[DD-PBE0 on HSE06 geometries] monoclinic HfO₂ (No. 14), Mo on the Hf site (MoHf), charge -2, spin 1, about C1 symmetry, nucleus: Mo with 6 O at 2.06 to 2.36 Å, part of the defect and with the most spin (remark: not checked against measurements; this charge is never the stable one; the sign means little, as η is near 1): eQV_zz/h for ⁹⁵Mo = 4.20 MHz